* A15 Cr₃Ge, biaxial ε_∥ = -1.5%, (111) plane: DFT (PBEsol) computed VBM–CBM gap 0.00 eV [measured: unstrained Cr3Ge (A15, Pm-3n): band gap = 0 eV (a metal, no gap)]
* Ti₆RuRh (I4/mmm, no. 139), same cell size and shape as Zr₆RuRh: DFT (PBEsol) computed VBM–CBM gap 0.00 eV
* Zn₆SSeTe₄ (Cm, no. 8): evGW0@PBEsol computed VBM–CBM gap 2.12 eV
* NiAs-type BaO (P63/mmc): DFT (LDA) computed VBM–CBM gap 2.35 eV [measured: BaO (rocksalt, Fm-3m): band gap = 4.0 eV]
* Y₃ScGeBiS₂ (Pm, no. 6): r²SCAN+SOC computed VBM–CBM gap 0.00 eV
* LiCaCl₃ (Cmc2₁, no. 36), +3.38% [001]/[010] shear strain: DD-PBE0 computed VBM–CBM gap 8.18 eV
* PtRhNiAl₃ (P4mm, no. 99), -2.4% [110] uniaxial strain: hybrid DFT (HSE06) computed VBM–CBM gap 0.00 eV
* Hf₂NbSe₂Te₄ (P3m1, no. 156), biaxial ε_∥ = +1.5%, (0001) plane: MN12-SX computed VBM–CBM gap 0.00 eV
* Hg3Zn5S6Se2 (P3m1), +1.6% biaxial strain in the (0001) plane: r²SCANh computed VBM–CBM gap 0.85 eV
* Rh₃PtCu₄ (P2/m, no. 10): PBEsol+SOC computed VBM–CBM gap 0.00 eV
* HfZrSe4 (P2/m): SCAN computed VBM–CBM gap 0.66 eV
* YCuC (P4₂/mmc, no. 131): PBEsol+SOC computed VBM–CBM gap 0.00 eV
* Mg₂Ge₂P₃As (C2, no. 5): DFT (PBEsol) computed VBM–CBM gap 1.24 eV
* NaCu₂VS₄ (P4̄2m, no. 111), -1.2% [110] uniaxial strain: DFT (LDA) computed VBM–CBM gap 0.85 eV
* NaLiB₂C₂ (P6̄m2, no. 187), uniaxial ε_[0001] = +3%, ε_⊥ = 0: HSE06@PBE computed VBM–CBM gap 1.57 eV
* SrBi₂O₄ (C2/m, no. 12), biaxial ε_∥ = -1%, (100) plane: r²SCAN+D3(BJ) computed VBM–CBM gap 3.07 eV
* MgLuNi₂P₂ (P3̄m1, no. 164), same cell size and shape as MgLaNi₂P₂: hybrid DFT (HSE06) computed VBM–CBM gap 0.00 eV
* Cs₂YBiS₄ (P2/m, no. 10): PBE0 computed VBM–CBM gap 3.32 eV
* Lu₃Co₂Zn (P4/mmm, no. 123), same cell size and shape as Y₃Co₂Zn: PBEsol+DMFT computed VBM–CBM gap 0.00 eV
* GeSc2S4 (C2/m): hybrid DFT (HSE06) computed VBM–CBM gap 1.20 eV
* In₃GeN (Pm3̄m, no. 221), at 12 GPa: hybrid DFT (HSE06) computed VBM–CBM gap 0.00 eV
* Co2IrPd (P21/m): hybrid DFT (HSE06) computed VBM–CBM gap 0.00 eV
* O1-nickel(IV) oxide: DD-r²SCANH (remark: doubtful: the k-points may have missed a band edge, or a crossing of bands) computed VBM–CBM gap 2.24 eV
* pseudowollastonite-type strontium metasilicate, biaxial ε_∥ = -0.5%, (010) plane: DFT (PBEsol) computed VBM–CBM gap 4.64 eV
* MgLa₂CrO₆ (R3̄, no. 148): DFT (LDA) computed VBM–CBM gap 0.00 eV
* C₆H₁₁AuCl₂S₃ (P2₁2₁2₁, no. 19), +1% [001] uniaxial strain: DD-RSH-CAM computed VBM–CBM gap 6.31 eV
* Tl₂LiAgBr₂Cl₂ (Pmm2, no. 25), same cell size and shape as Cs₂LiAgBr₂Cl₂: CAM-B3LYP computed VBM–CBM gap 5.90 eV
* ZrPdGe (P6̄m2, no. 187): hybrid DFT (HSE06) computed VBM–CBM gap 0.00 eV
* RhNi7 (Fm-3m), -0.8% biaxial strain in the (001) plane: DFT (r2SCAN) computed VBM–CBM gap 0.00 eV
* beryllium telluride (BeTe) (F4̄3m, no. 216), uniaxial ε_[110] = +2.4%, ε_⊥ = 0: DFT (r2SCAN) computed VBM–CBM gap 2.27 eV [measured: unstrained BeTe (zinc blende, F-43m): band gap = 2.8 eV (300 K, indirect, optical reflection)]
* Au₃AgIn₃Sb₂ (C222, no. 21): vdW-DF-cx computed VBM–CBM gap 0.00 eV
* Cu5Al4 (I4/mmm): mBEEF computed VBM–CBM gap 0.00 eV